TlCrF4 (space group P4/mmm) was studied in HSE06 hybrid DFT, where its calculated band gap equals 4.74 eV.
Within r2SCAN+rVV10, In3ICl2 (space group Cmcm) is found to have a mean electron mass of 0.49 m_e.
Within rev-vdW-DF2, WI4F2 (space group I4/mmm) (NM calculation) is found to have a volume of 33.3 Å³/atom.
Ag2IrCl6 (space group R-3) was studied in r2SCAN meta-GGA, where its width of the clear window above the lowest plasmon equals 0.00 eV, its width of the hyperbolic range of photon energy equals 0.00 eV, its chroma C* equals 7, its lightness L* equals 43, its redness a* equals -2 and its yellowness b* equals -7.